First-principles data

## gas-phase reaction CH3CH(CH3)CH2CH(CH3)CH3 → CH3CH(CH3)CH2CHCH3 + CH3
r2SCAN-D4//PBE0-D3(BJ) results
remark: not checked against measurements
heat of reaction, ΔH, at 298 K: 324.3 kJ mol⁻¹

## alpha-quartz SiO2 in P3221, trigonal, C_i, charge +1, spin 1/2, about C1 symmetry, nucleus: O with 2 Si at 1.58 to 1.64 Å, 3.03 Å from the atom with the most spin
DFT-HSE06 results
remark: a lower, rearranged state exists
¹⁷O HFC principal value Aii (lowest in magnitude): -5.83 MHz
¹⁷O principal hyperfine coupling constant (middle by magnitude): -5.90 MHz
oxygen-17 hyperfine interaction tensor eigenvalue farthest from zero: -18.5 MHz
core contribution to the ¹⁷O Fermi contact term: 3.02 MHz

## polar o-phase (Pca21) Hf0.5Zr0.5O2 (011) film with 8 layers of metal ions and vacuum on both sides, polar axis c, Hf and Zr in alternate planes, at +3% biaxial strain, bare, faces named by its polarization as cut
HSE06 on r2SCAN+rVV10 geometries results
remark: not checked against measurements; the film left that phase as it relaxed, and what it became depends on the search; the k-mesh can miss a band edge
ionisation energy EI on the P+ side: 7.00 eV
ionisation energy I of the surface with negative bound charge: 7.01 eV
electron affinity (EA) on the face with positive polarisation charge: 1.62 eV
electron affinity (EA) on the face with negative polarisation charge: 1.62 eV
theoretical electronic band gap (counting any surface states): 5.39 eV

## B3 AlP, As_Al, neutral charge state, defect density 1×10²⁰ cm⁻³
r2SCAN + T-matrix and Boltzmann transport results
remark: this method missed its lab check
average defect scattering rate of 1 THz phonons from the force-constant difference alone: 1.0 ns⁻¹
average defect scattering rate of 1.5 THz phonons from the force-constant difference alone: 6.7 ns⁻¹
average defect scattering rate of 2 THz phonons from the force-constant difference alone: 35 ns⁻¹
average defect scattering rate of 3 THz phonons from the force-constant difference alone: 260 ns⁻¹
average defect scattering rate of 4 THz phonons from the force-constant difference alone: 110 ns⁻¹
average defect scattering rate of 6 THz phonons from the force-constant difference alone: 47 ns⁻¹

## Cu(111) (clean surface), reaction SiH(NMe2)3 → Si(NMe2)3* + H* (SiH(NMe2)3 = tris(dimethylamino)silane), surface cell area 0.88 nm², p = 10 Pa
transition-state theory on rev-vdW-DF2//r2SCAN+rVV10 results
remark: this method missed its lab check on sticking probabilities; assumes that the H is carried off
log10(r_net / s⁻¹) per site at 150 °C, competing reactions neglected: 4.0
log10(r_net / s⁻¹) per site at 250 °C, competing reactions neglected: 3.0
log10(r_net / s⁻¹) per site at 350 °C, competing reactions neglected: 2.2
log10(r_net / s⁻¹) per site at 450 °C, competing reactions neglected: 1.7

## rearranged hexagonal La2O3(0001) surface, hydroxylated with OH groups, with 2.5 Cl/nm² substituted one-for-one for OH, reaction OH(surface) + 1/2 Cl2(g) → Cl(surface) + 1/2 O2(g) + 1/2 H2(g), 1.20 nm² supercell
rev-vdW-DF2//r2SCAN+rVV10 results
remark: not checked against measurements
mean differential reaction energy over the range from zero to this coverage: 0.56 eV

## low-density amorphous InGaZnO4 (4.75 g/cm³), O atom (bonded to 2 In and 1 Ga; 2.79 Å from the defect) at an O vacancy (charge +2; the missing O was bonded to 1 In, 1 Ga and 1 Zn; nearest metals Ga at 2.1 Å, In at 2.5 Å, Zn at 2.5 Å, In at 3.3 Å and Ga at 3.4 Å)
DFT-r2SCAN results
remark: such values missed their lab check; a learned potential made the glass
C_Q (e²qQ/h) of ¹⁷O: 5.40 MHz
electric-field-gradient (EFG) asymmetry η: 0.36

## gas-phase dissociation TiCl2(NMe2) → TiCl(NMe2) + Cl
r2SCAN-D4//ωB97X-D3(BJ) results
remark: not checked against measurements
ΔE_diss(0 K): 4.98 eV